First-principles data

- hydroxylated monoclinic HfO2(-111), with 2.3 terminal OH and 2.3 bridging OH per nm², O atom (bonded to 2 H, and to Hf of the surface; donating an H bond to O) of intact adsorbed H2O, coverage 0.76 per nm²: r2SCAN+rVV10 shortest bond length O-H 0.97 Å, longest bond length O-H 1.01 Å, bond length O-Hf (to the surface) 2.29 Å, hydrogen-bond length from H to its acceptor (donated to O) 1.65 Å, height above the adsorbate-free surface's top heavy atom 0.4 Å
- first transition state in the aqueous cleavage of the Si-O bond of Si(OH)2F-OSiH3 (a cluster model of SiO2) by acid hydrolysis with H3O⁺, 1 further explicit water, etchant at 1 mol/L, associative path; at this point: Si-O forms and H transfer: ωB97M-V/SMD//B3LYP-D4 Si-O Wiberg bond order (bond to the leaving group) 0.51, intrinsic atomic orbital charge on the central Si 1.96 e, intrinsic atomic orbital charge on the leaving O -0.89 e, Si-O Wiberg bond order (forming bond) 0.32
- W-terminated WC-type WC(0001) / fcc Ir(111) junction, layers listed bottom to top, 12:13 commensurate supercell, up to 1.5% strain, close-packed directions misaligned by 16° between successive crystals: r2SCAN (remark: an idealized interface) net Bader charge per area of the lower WC 6.5 e/nm², net Bader charge per area of the upper Ir -6.5 e/nm²
- pristine m-ZrO2(-111) after substitution of S for 10.5 O/nm², reaction O(surface) + H2S(g) → S(surface) + H2O(g), 1.33 nm² surface cell: rev-vdW-DF2//r2SCAN+rVV10 (remark: not checked against measurements; a rebuilt layer, which a real surface needn't reach) mean reaction energy (from zero up to this coverage) 0.47 eV, mean reaction energy (from 6.8 per nm² up to this coverage) 0.80 eV
- the gas-phase dissociation AlH(tBu) → AlH + tBu: ωB97M-V//ωB97X-D3(BJ) (remark: not checked against measurements) bond dissociation energy at 0 K 1.27 eV
- rhombohedral molybdenum disulphide, Ge_S, Wyckoff 3a site, 3-fold coordinated by Mo, mean neighbour distance 2.40 Å: HSE06 (remark: not converged with the cell's size) transition level above valence band (0/-1) 0.13 eV, transition level below conduction band (0/-1) 1.21 eV
- gaseous OCH2CF3, name: 2,2,2-trifluoroethoxyl radical: CCSD(T)//ωB97X-D3(BJ) adiabatic electron affinity 2.53 eV
- cubic diamond (carbon), F_C, most stable geometry for each charge state: HSE06 relaxation volume (charge +1, Fermi level at the valence band top) 6.2 Å³, relaxation volume (charge +1, Fermi level at the conduction band bottom) 7.0 Å³, slope of the formation energy with tensile biaxial strain in the (001) plane (charge +1, Fermi level at the valence band top, minimum over orientations) -338 meV/%, slope of the formation energy with tensile biaxial strain in the (001) plane (charge +1, Fermi level at the valence band top, maximum over orientations) -279 meV/%, slope of the formation energy with tensile strain under uniaxial stress along [110] (charge +1, Fermi level at the valence band top, minimum over orientations) -183 meV/%, slope of the formation energy with tensile strain under uniaxial stress along [110] (charge +1, Fermi level at the valence band top, maximum over orientations) -129 meV/%
- nickel monosilicide in #62, Si_Ni: r2SCAN + dilute-defect thermodynamics with r2SCAN vibrations (remark: not checked against measurements) log10 of the equilibrium concentration per lattice site at 400 °C (stoichiometric crystal) -15.3, log10 of the equilibrium concentration per lattice site at 400 °C (0.2 at.% excess Ni) -26.1, log10 of the equilibrium concentration per lattice site at 400 °C (0.2 at.% excess Si) -2.9
- I* on Al-terminated Al3Ta(110) (* = surface-bound atom): detailed balance with unit sticking on rev-vdW-DF2 (remark: this method missed its lab check on binding energies) log10 of the desorption rate constant in s⁻¹ (200 °C) -16.6, log10 of the desorption rate constant in s⁻¹ (300 °C) -11.3, log10 of the desorption rate constant in s⁻¹ (400 °C) -7.6
- gas-phase ligand exchange Rh(acac)3 + AlH3 → RhH(acac)2 + AlH2(acac), acac: acetylacetonate: ωB97X-D3(BJ) activation entropy at 298 K and 1 bar (from separated reactants, singlet path) -141.7 J/(mol K), zero-point contribution to the activation enthalpy (from separated reactants, singlet path) 6.4 kJ/mol
- monoclinic (P21/c) Hf0.5Zr0.5O2 with Pb on 3.12% of the cation sites and compensating vacancies on 1.56% of the O sites, stress-free, one quasi-random Zr16Hf15PbO63 cell: r2SCAN+rVV10 mean static permittivity (at fixed strain) 19.2, lowest principal static permittivity (at fixed strain) 15.9, middle principal static permittivity (at fixed strain) 20.3, highest principal static permittivity (at fixed strain) 21.3
- gaseous ZnFI, name: fluoroiodozinc: PBE0-D3(BJ)//ωB97X-D3(BJ) (remark: not checked against measurements) adiabatic ionization energy 10.13 eV, adiabatic electron affinity 1.19 eV
- dissociation step *Mo(PF2)2(PF3) → *Mo(PF2)(PF3) + *PF2 on the (110) facet of Mo: harmonic transition-state theory on RPBE//rev-vdW-DF2 (remark: further bonds break past the saddle) log10 of the backward rate constant in s⁻¹ (300 °C, per site at unit coverages) 5.4
- amorphous-phase InGaZnO4, reaction Zn-O + HF → Zn-F + H-O of one molecule with one Zn-O bond, at one 2 Å bond picked for a low transition state, with the attacked Zn bonded to 4 O, and the leaving O to 1 Ga, 2 Zn and 1 In at angles of 111°, 120° and 122° to the bond, in the product: r2SCAN+rVV10 (remark: a learned potential made the glass; other bonds change too; the molecule falls apart with no barrier) distance from the attacked Zn to the leaving O 3.17 Å, distance from the attacked Zn to the molecule's F 2.15 Å, distance from the molecule's F to the transferred H 1.43 Å, distance from the leaving O to the transferred H 1.01 Å
- loss of the CH3C(CH2)C(CH2)CH2 ligand from Ru(CH3C(CH2)C(CH2)CH2)* to the Ru(10-15) surface, leaving Ru*: rev-vdW-DF2 (remark: this method missed its lab check; the saddle has no imaginary mode on a rigid slab; the barrier may be far too high, as the path may not begin at the reactant's lowest pose) activation barrier from the adsorbed reactant 0.78 eV
- the gas-phase dissociation ZnMe(iPr) → Zn(iPr) + CH3: ωB97M-V//ωB97X-D3(BJ) (remark: not checked against measurements) bond dissociation energy at 0 K 3.04 eV
- Mo(NH2)I3(ad) → Mo(NH2)I2(ad) + I(ad) on β-Mo2N(001) (Mo/N-terminated): harmonic transition-state theory on optB88-vdW//rev-vdW-DF2 (remark: the same calculation in rev-vdW-DF2 missed its lab check on barriers; the program warned about an electronic state; close to its periodic image, so may depend on the cell's size; further bonds break past the saddle) log10 of the forward rate constant in s⁻¹ (200 °C) 10.4, log10 of the forward rate constant in s⁻¹ (300 °C) 10.8, log10 of the forward rate constant in s⁻¹ (400 °C) 11.1
- vacuum-separated Hf0.5Zr0.5O2 (100) slab containing 6 cation planes and constructed from the nonpolar orthorhombic structure (space group Pbcn), bare slab biaxially strained by -1.5%, Hf and Zr on alternating cation planes, indices based on a 4.9 × 5.7 × 5.2 Å unit cell: one-shot HSE06 on r2SCAN+rVV10 orbitals and geometries (remark: not checked against measurements; it may have no barrier to the lower form; only metastable; the k-mesh can miss a band edge) electron affinity (from the bulk band edge, face with the higher vacuum level) 2.60 eV, electron affinity (from the bulk band edge, face with the lower vacuum level) 2.17 eV
- tetragonal (P42/nmc) ZrO2 with Ga on 6.25% of the cation sites and compensating vacancies on 1.56% of the O sites, clamped to the polar phase's (001) plane at -1% biaxial strain, in its own lowest orientation, one quasi-random Zr30Ga2O63 cell: r2SCAN+rVV10 (remark: not checked against measurements) shortest edge of the pseudocubic cell 5.000 Å, middle edge of the pseudocubic cell 5.089 Å, longest edge of the pseudocubic cell 5.208 Å
- a Si dangling bond (backed by three Si) near the interface of HfO2/SiO2 on Si(001), 0.6 Å into the Si from interface 4, the lower (001) face of Si against SiO2, total charge 0, reaction: Si• + NH3 → Si-NH2 + H: RPBE + transition-state theory with a kT/h prefactor (remark: one path at one site in one model; the released atom ends up bonded, not free; the bonds that change differ from those named; not checked against measurements) log10 of the zero-point-corrected forward rate per second (at 125 °C) -1.4, log10 of the zero-point-corrected forward rate per second (at 400 °C) 4.7
- the gas-phase abstraction TaI5 + H → TaI4 + HI: PBE0-D3(BJ)//ωB97X-D3(BJ) (remark: the same calculation in ωB97M-V missed its lab check on transition metals' reaction enthalpies; strong spin-orbit coupling is left out) reaction enthalpy at 298 K -108.7 kJ/mol
- W_5 cluster on the clean α-Al2O3(0001) surface, unreacted with the surface: r2SCAN+rVV10 (remark: this method missed its lab check; the flat form isn't level) energy of the heaped or upright form less the flat-lying form -0.79 eV
- gaseous InHF2: ωB97M-V//r2SCAN+rVV10 (remark: only r2SCAN+rVV10 has a lab check's verdict) dimerisation energy (per dimer, negative if bound) -2.14 eV